First-principles data

Calculations on rhombohedral ScInMnMoO6 (No. 146) with PBEsol yield an E_f of -2.07 eV per atom.